Calculated properties

Task: estimate the HSE06 on r2SCAN geometries result for an O atom (bonded to 1 Ga and 3 Zn; to 2 Ga and 2 Zn without the defect; 3.44 Å from the defect) at interstitial H (charge -1; as a hydroxyl; nearest metals In at 2.5 Å, Ga at 2.6 Å, In at 2.8 Å, In at 2.8 Å and Zn at 2.9 Å) in amorphous InGaZnO4 of low density (5.53 g/cm³) (remark: such values missed their lab check; a learned potential made the glass; it may ionize in a larger cell; metals trap two of the electrons, and in HSE06 such forms are almost never as stable as charge +1).
Answer: ¹⁷O QCC (C_Q) -2.21 MHz

Task: estimate the r2SCAN+rVV10 result for the reaction SiH2Cl2(g) → SiHCl2* + H* (dissociative adsorption) at the two atoms of one dimer (bare Si and bare Si) on otherwise bare Ge(001)-2×1 surface with a full top layer of Si atoms (2.56 nm² cell) (remark: not checked against measurements).
Answer: adsorption energy before reaction (negative if bound) -0.43 eV and energy change on going from the separated reactants to the product -2.40 eV

Q: What does HSE06 give for O_i–In_Si in diamond cubic silicon (charge 0, spin 1/2, about Cs symmetry, nucleus: Si with 1 O at 1.64 Å and 3 Si at 2.33 to 2.35 Å, 3.18 Å from the atom with the most spin) (remark: the isotropic part lacks core polarization)?
A: The ²⁹Si HFC A_xx (principal value of smallest magnitude) is -12.8 MHz, the middle principal silicon-29 HFC value by magnitude is -12.9 MHz and the silicon-29 hyperfine interaction along the principal axis of strongest coupling is -18.3 MHz.

Q: What does HSE06 give for Se_N in beta-silicon nitride (on the N site with 3 Si neighbours at a mean 1.73 Å, net spin 1 μB at charge +2 and 0 μB at charge +1, in a metastable form at charge +1)?
A: The double donor level (2+/+) above E_v is 0.34 eV and the double donor level (2+/+) below E_c is 5.43 eV.

Q: What does r2SCAN give for B in hcp Ru at the symmetric tilt grain boundary with boundary plane (10-12) and rotation axis [1-210] (substituting for Ru 2.9 Å from the boundary plane, one solute atom per 0.69 nm²) (remark: this method missed its lab check)?
A: The segregation energy relative to an interstitial site in bulk Ru (negative = favorable segregation) is -0.08 eV.

Task: estimate the r2SCAN ΔSCF on HSE06 geometries result for an O atom (bonded to 4 Zn at 1.91 to 2.10 Å; 6.5 Å into the amorphous InGaZn4O7 from the interface) in a stack of amorphous Al2O3 on an amorphous InGaZn4O7 substrate (remark: atoms' shifts narrowly missed their lab check; one small model of the interface).
Answer: oxygen 1s binding energy minus its average over the interior of the amorphous InGaZn4O7 layer 0.15 eV

Task: estimate the transition-state theory on rev-vdW-DF2//r2SCAN+rVV10 result for the reaction O-H* + CoCp(CO)2 → O-Co(CO)2* + CpH (CoCp(CO)2 = dicarbonyl(cyclopentadienyl)cobalt) on amorphous Al2O3 film surface with an areal OH density of 7.2/nm² (1.11 nm² cell, gas at 10 Pa) (remark: this method missed its lab check on sticking probabilities; one patch of a glass that a learned potential made; the slab has a lower form).
Answer: common logarithm of the rate coefficient for the reverse process (per second) at 250 °C 8.1 and log10 of the reaction probability at 250 °C -11.6

Q: What does r2SCAN+rVV10 give for the etch step *WO2 + *O → WO3(g) (the W is an adatom, and takes O from the terrace) on W(110) with 8.0 O per nm² on its terrace (1.13 nm² cell) (remark: not checked against measurements)?
A: The energy of reaction with the products at infinite separation is 5.95 eV, the reaction energy with the adsorbed products as the final state is 0.15 eV, the reaction energy of the product desorption step is 5.81 eV, the E(adsorbed product, lowest form found) − E(reactant state) is 0.00 eV and the desorption energy of the gaseous product relative to its most stable adsorbed state found is 5.95 eV.

Task: estimate the PBE0-D3(BJ) result for the gas-phase reaction [Ti(NEtMe)4]2 → 2 Ti(NEtMe)4 (remark: not checked against measurements; the dimer is a loose pair).
Answer: dissociation enthalpy (T = 298 K) 33.5 kJ mol⁻¹ and ΔS_rxn at 298 K and 1 bar 207 J/(mol K)

Q: What does PBEsol (partly with r2SCAN force constants) + T-matrix and Boltzmann transport give for Nb on C's site in C (Fd-3m) (charge +1, Nb relaxed off the site, no free-carrier scattering, 1e20 defects/cm³) (remark: the same calculation in r2SCAN missed its lab check on dopants that give free carriers; from a small supercell, whose images affect the defect strongly)?
A: The decrease in the lattice contribution to the thermal conductivity at 300 K is 81 % and the additional thermal resistivity at 300 K is 1.9 m K/kW.

Task: estimate the transition-state theory on HSE06-D3(BJ)//r2SCAN+rVV10 result for the reaction F* + aniline → NHPh* + HF on a-SiO2 with 4.1 F/nm² (1.45 nm² cell, gas at 10 Pa) (remark: r2SCAN+rVV10 missed its lab check on sticking probabilities; one patch of a glass that a learned potential made; the slab has a lower form).
Answer: log10(r_net / s⁻¹) per site at 150 °C, competing reactions neglected -9.4, log10(r_net / s⁻¹) per site at 250 °C, competing reactions neglected -7.9, log10(r_net / s⁻¹) per site at 350 °C, competing reactions neglected -6.8 and log10(r_net / s⁻¹) per site at 450 °C, competing reactions neglected -6.0

Q: What does a collision-limit estimate on ωB97M(2)//PBE0-D3(BJ) give for the gas-phase reaction SnBr → Sn + Br (remark: not checked against measurements; spin-orbit coupling is treated only roughly)?
A: The log10(k∞,max/s⁻¹) at 200 °C is -20.4, the log10(k∞,max/s⁻¹) at 300 °C is -14.5 and the log10(k∞,max/s⁻¹) at 400 °C is -10.3.

Q: What does r2SCAN+rVV10 give for SiMe3Cl adsorbed on bare monoclinic HfO2(001) (coverage 0.95 per nm², intact) (remark: not checked against measurements; the surface is metastable, as it has a lower form; at best metastable, as a reacted form is lower in r2SCAN+rVV10; a bond of the surface opens)?
A: The energy of adsorption, negative when adsorption is favorable is -1.39 eV.

Q: What does r2SCAN give for an In atom (neighbours O at 2.08, 2.11, 2.14, 2.15 and 2.23 Å; nearest metal Zn at 3.06 Å; 4.76 Å from the defect) at an O vacancy (charge +1; the missing O was bonded to 2 In, 1 Ga and 1 Zn; nearest metals Ga at 1.9 Å, In at 2.1 Å, Zn at 2.5 Å, In at 2.7 Å and Ga at 3.0 Å) in amorphous oxide with a metal composition of In:Ga:Zn = 1:1:2 (remark: a learned potential made the glass; this form is never the stable one in HSE06)?
A: The local s spin magnetization inside the PAW sphere is 0.005 electrons, the p spin population ρ_p inside the atom's PAW sphere is 0.004 electrons and the atomic d spin population ρ_d within the PAW radius is 0.001 electrons.

Q: What does ωB97X-D3(BJ) give for the exit-channel complex of the gas-phase AlH(CH3)2 + AlI3 → AlH(CH3)I + Al(CH3)I2 ligand exchange (singlet)?
A: The H–Al Mayer BO (additional inter-reactant bond) is 0.47 and the q_Hirshfeld (first reactant fragment) is -0.04 e.

Task: estimate the r2SCAN+rVV10 result for wurtzite GaN with B on 16.7% of the cation sites ((0001) film at 0% biaxial strain, one quasi-random Ga40B8N48 cell, lowest unconstrained path found for polarization reversal in 48 formula units).
Answer: V‡ per cation site 21.12 Å3, lattice parameter ratio c/a of the transition-state structure 1.685 and calculated energy band gap (at the transition state) 2.7 eV

Task: estimate the r2SCAN result for an In atom (bonded to 5 O; 3.52 Å from the defect) (the higher in coupling of 2 such) at an O vacancy holding two H (charge 0; as two H on metals; the missing O was bonded to 2 In, 1 Ga and 1 Zn; nearest metals Ga at 2.2 Å, Zn at 2.2 Å, In at 2.2 Å, In at 2.3 Å and In at 3.6 Å) in amorphous oxide with a metal composition of In:Ga:Zn = 10:1:1 (remark: such values missed their lab check, which had only other elements; a learned potential made the glass; the sign means little, as η is near 1).
Answer: ¹¹⁵In quadrupolar coupling constant C_Q 149 MHz and EFG tensor asymmetry 0.96

Task: estimate the transition-state theory on PBE0-D3(BJ) result for the gas-phase reaction SiMe3(NHEt) → SiHMe3 + HN=CHMe (remark: not checked against measurements).
Answer: common logarithm of the unimolecular rate coefficient in the high-pressure limit (s⁻¹), 200 °C -22.9, common logarithm of the unimolecular rate coefficient in the high-pressure limit (s⁻¹), 300 °C -16.7 and common logarithm of the unimolecular rate coefficient in the high-pressure limit (s⁻¹), 400 °C -12.3

Task: estimate the HSE06 on r2SCAN geometries result for an O atom (bonded to 3 In; 1.99 Å from the defect) at interstitial H (charge +1; as a hydroxyl; nearest metals In at 2.7 Å, In at 2.8 Å, In at 3.1 Å, In at 3.2 Å and In at 3.2 Å) in amorphous In2O3 (remark: such values missed their lab check; a learned potential made the glass; includes a lasting rearrangement of the glass).
Answer: ¹⁷O QCC (C_Q) 3.72 MHz

Q: What does PBE0-D3(BJ)//ωB97X-D3(BJ) give for the oxidative addition Ru(CH2CHCH2)2(g) + SiH2Cl2(g) → RuH(CH2CHCH2)2(SiHCl2)(g) (remark: the same calculation in ωB97M-V missed its lab check on activation energies)?
A: The enthalpy of the singlet transition state for step 2 of 2 relative to the separated reactants at 298 K is -156.0 kJ mol⁻¹.

Q: What does PBEsol give for Nb on C's site in 3C-SiC (F-43m) (charge +1, Nb relaxed off the site) (remark: from a small supercell, whose images affect the defect strongly)?
A: The smallest eigenvalue of the on-site force-constant matrix of Nb is 14.1 eV/Å², the on-site IFC of Nb (intermediate axis) is 31.9 eV/Å² and the on-site IFC of Nb (stiffest axis) is 31.9 eV/Å².

Q: What does r2SCAN+rVV10//rev-vdW-DF2 give for Ti(CH3CH(CH2)CH3)Br3* on Al-terminated Al3Ti(110) (remark: the same calculation in rev-vdW-DF2 missed its lab check)?
A: The E_form using solid Ti and HBr, CH4 and H2 gases as references is -3.38 eV.

Task: estimate the PBE0-D3(BJ)//ωB97X-D3(BJ) result for the gas-phase dissociative ionization e⁻ + MoCp(allyl) → Mo(allyl)⁺ + Cp + 2 e⁻ (remark: not checked against measurements; a ground state's spin is unsure).
Answer: E_th (thermochemical, 0 K) 10.12 eV

Q: What does rev-vdW-DF2 on r2SCAN+rVV10 geometries give for one calcium atom on free-standing graphene with a single carbon vacancy whose 3 rim atoms are replaced by nitrogen (remark: the same calculation in r2SCAN+rVV10 missed its lab check)?
A: The binding strength at the deepest site, measured from the isolated atom (positive if bound) is 4.83 eV, the saddle-point energy for passing through, measured from the free-atom limit is 0.43 eV, the energy at the most stable site relative to an adatom on the pristine sheet is -3.92 eV and the saddle-point energy for permeation through the sheet, relative to an adatom on the pristine sheet is 1.34 eV.

Q: What does r2SCAN+rVV10 give for ZnF2(110) with one added ZnF2 unit (1.65 nm² cell)?
A: The vacuum-referenced valence-band maximum (VBM) of the slab is -8.20 eV and the conduction band minimum of the slab relative to vacuum is -4.39 eV.

Q: What does optB88-vdW//rev-vdW-DF2 give for the dissociation of adsorbed Ta(CH3O)4 into adsorbed Ta(CH3O)3 and CH3O on the Al-terminated Al3Ta(110) surface (remark: this method puts whole depositions too far uphill)?
A: The reaction energy for separately adsorbed reactants and products is 0.36 eV.

Task: estimate the ωB97M-V/SMD//B3LYP-D4 result for the intermediate in the aqueous cleavage of the Si-N bond of Si(OSiH3)3-NHSiH3 (a cluster model of silicon oxynitride) by H3PO4 (3 further explicit waters, etchant at 1 mol/L, associative path; at this point: adduct).
Answer: Wiberg index of the scissile Si–N bond to the leaving group 0.40, partial charge on the central Si from IAO population analysis 1.85 e and q_IAO(leaving N) -0.93 e

Task: estimate the PBEsol ΔSCF on r2SCAN geometries result for a Hf atom (bonded to 6 O at 2.02 to 2.45 Å and 1 Hf at 3.45 Å; 2.1 Å from the defect's centre; 3.6 Å into the amorphous HfO2 from the electrode's outer plane) at an O vacancy (4.5 Å into the amorphous HfO2 from the electrode's outer plane) in a stack of a-HfO2/a-SiO2 between TiN(001) electrodes with 1.7 extra O atoms per nm² (remark: atoms' shifts narrowly missed their lab check; one small model of the interface; a lower structure may be missing; the oxide's binding energies are probably too high).
Answer: offset of the solid's Fermi-referenced Hf 4f binding energy from the vacuum-referenced Hf 4f ionization energy of gaseous HfF4 -8.56 eV

Task: estimate the r2SCAN+rVV10 result for NH3 adsorbed on hydroxylated monoclinic ZrO2(-111), with 2.3 terminal OH, 2.3 bridging OH and 2.3 H2O per nm² (coverage 0.75 per nm², intact) (remark: not checked against measurements).
Answer: energy of adsorption, negative when adsorption is favorable -1.16 eV

Task: estimate the LAK + defect scattering theory result for In_Cu in copper (Cu) (Fm-3m, No. 225).
Answer: Δρ_0/c in the dilute limit 0.925 μΩ cm per at.%

Q: What does harmonic transition-state theory on rev-vdW-DF2 give for RhCl(CO)2* + AlH3* → AlH3Cl* + Rh(CO)2* on Rh(111) (remark: this method missed its lab check on barriers)?
A: The log10 of the forward rate constant in s⁻¹ at 200 °C, per site at unit coverages is 6.4, the log10 of the forward rate constant in s⁻¹ at 300 °C, per site at unit coverages is 7.3, the log10 of the forward rate constant in s⁻¹ at 400 °C, per site at unit coverages is 8.0 and the log₁₀(k_−1/s⁻¹), reverse step, per site with θ = 1 for each reacting adsorbate, T = 300 °C is 0.0.

Task: estimate the ωB97M-V//ωB97X-D3(BJ) result for the MoCl5···cyclo[OSiH2OSiH2] reactant complex leading to Mo(OSiH2OSiH2Cl)Cl4 in the gas phase (doublet; second reactant: a molecular model of a siloxane ring of two Si; surface modeled: silica) (remark: not checked against measurements).
Answer: relative enthalpy at 298 K (vs. separated reactants) -84.5 kJ mol⁻¹